* O-deficient site (V_O) with added N close to the a-Al$_{2}$O$_{3}$/a-InGa$_{3}$Zn$_{2}$O$_{8}$ interface, 0.8 Å into the amorphous InGa3Zn2O8 from interface 2: TASK (remark: one site in one model; a metastable level in HSE06; the same calculation in HSE06 missed its lab check) transition level above valence band of amorphous InGa3Zn2O8 (+1/0) 1.19 eV, transition level above valence band of amorphous InGa3Zn2O8 (0/-1) 1.49 eV